When HF-induced splitting of Y(OH)F(H2O)-OY(OH)2(H2O) (Y2O3 model cluster) at its Y–O bond under aqueous conditions (extra explicit H2O: 3, etchant: 1 mol/L, path: alternative to lowest found, mechanism: metal binds incoming group first) is calculated with PBE0-D3(BJ)/SMD//B3LYP-D4 (remark: this method missed its lab check; the metal has fewer neighbors than in many solids, so may react far more easily than its film; the metal may hold too few waters; ωB97M-V's barriers on metals are below measured ones; forms with a further bridge, which can be much lower, were left out), the Gibbs free energy of activation ΔG‡ at 25 °C for the greatest climb from the reactants or any previously reached minimum is 45.1 kJ/mol.
We ran r²SCAN+rVV10 on an inhibitor layer of (dimethylamino)trimethylsilane (bound by SiMe3(NMe2) → SiC3H9* + C2H6N*, opening a bond of the surface) on amorphous SiO2 with a surface F density of 4.1 nm⁻² (lateral cell area: 1.45 nm²) (remark: this method missed its lab check on layers' densities and losses; one more molecule would fit; one patch of a glass that a learned potential made; sensitive to the site; the slab has a lower form; this layer may not form) and found that its differential adsorption reaction energy per molecule, 0 → 0.7 molecules/nm² (negative = exothermic) is -2.30 eV and its differential adsorption reaction energy per molecule, 0.7 → 1.4 molecules/nm² (negative = exothermic) is -0.69 eV.
When interstitial B in the stack Ru(0001)/amorphous SiO2/Ru(0001), with 1.1 additional O/nm² (1.4 Å from the outermost atomic plane of the electrode at interface 1, 10.5×10¹³ cm⁻²) is calculated with GGA-PBEsol (remark: one site in one model; not checked against measurements), the formation energy at the electrode's Fermi level (against α-rhombohedral B) is -1.33 eV.
When the second transition state in the aqueous cleavage of the Hf-N bond of Hf(OH)3-NHHf(OH)3 (a cluster model of the oxidised surface of a nitride of Hf) by HF2⁻ (3 further explicit waters, etchant at 1 mol/L, a path on which the metal first binds the new group; at this point: Hf-N breaks) is calculated with ωB97M-V/SMD//B3LYP-D4, the bond order (Wiberg) of the Hf–N linkage to the departing fragment is 0.07, the intrinsic atomic orbital (IAO) charge on the Hf center is 1.79 e and the IAO charge on the leaving N is -0.97 e.
We ran GGA-PBEsol on P42/nmc tetragonal HfO2, Sc on 12.5% of cation sites, compensating O vacancies on 3.12% of O sites (fully relaxed, single Hf28Sc4O62 SQS) (remark: the same calculation in r2SCAN+rVV10 missed its lab check; the tetragonal cell is distorted, and is tetragonal only on average) and found that its mean static dielectric constant at fixed strain is 33.2, its lowest principal static κ at fixed strain is 21.4, its second-largest principal static permittivity at constant strain is 32.4 and its maximum principal value of the clamped static dielectric tensor (constant strain) is 45.7.
We ran B2GP-PLYP-D3(BJ)//ωB97X-D3(BJ) on the gas-phase dissociative ionization e⁻ + C6H6 → Ph⁺ + H + 2 e⁻ (parent molecule: benzene) (remark: this method's mean absolute error is over its lab check's limit) and found that its thermodynamic threshold energy at 0 K is 12.94 eV.
We ran ωB97M-V/SMD//B3LYP-D4 on the aqueous cleavage of the Si-Si bond of Si(SiH3)F2-SiH3 (a cluster model of silicon) by HF with H3O⁺ (3 further explicit waters, etchant at 1 mol/L, its parts already together, associative path) (remark: this method missed its lab check) and found that its relative electronic energy of the pre-reactive complex (separated reactants set to zero) is -30.5 kJ/mol, its TS1 electronic energy relative to infinitely separated reactants (Si-F bond forming, H transferring) is -24.8 kJ/mol, its electronic energy change on forming the intermediate adduct from the isolated reactants is -31.9 kJ/mol, its electronic energy of the second transition state relative to the separated reactants (Si-Si breaks and H transfer) is 38.0 kJ/mol and its electronic energy of the post-reaction complex with respect to the separated reactants is -155.3 kJ/mol.
We ran PBEsol on HSE06 geometries on Cr on Si's site in 4H-SiC (P63mc) (4H polytype, charge 0, spin 1, on the quasi-cubic site of Si, about C3v symmetry, nucleus: Cr with 4 C at 1.94 to 1.97 Å, part of the defect and with the most spin) (remark: transition-metal guests' couplings missed their lab check; the orbital term is left out, and may be large) and found that its isotropic ⁵³Cr hyperfine coupling constant is 17.5 MHz and its anisotropic hyperfine constant b of ⁵³Cr (A∥ = a + 2b) is -1.24 MHz.